compound & case & theory & remark & result \\
\hline
free-standing (111) slab of polar orthorhombic (Pca21) HfO$_2$ with 3 cation layers & P along c, adsorption of 1 OH⁻ on the P+ surface and 1 H⁺ on the P− surface per 45 Å² & one-shot HSE06 on r2SCAN+rVV10 orbitals and geometries & this method missed its lab check; sensitive to the arrangement of H; the k-mesh can miss a band edge & ionisation energy (from the bulk band edge, polarization's positive face) 7.78 eV; ionisation energy (from the bulk band edge, polarization's negative face) 7.40 eV \\
free-standing (110) slab of polar orthorhombic (Pca21) ZrO$_2$ with 8 cation layers & bulk P along [001], H$_2$O surface density of 2 per 37 Å² on each of the two faces & r2SCAN+rVV10 & not checked against measurements; sensitive to the arrangement of H; the k-mesh can miss a band edge & ionisation energy (mean of both faces) 6.73 eV; electron affinity (mean of both faces) 2.17 eV; computed band gap (counting any surface states) 4.56 eV \\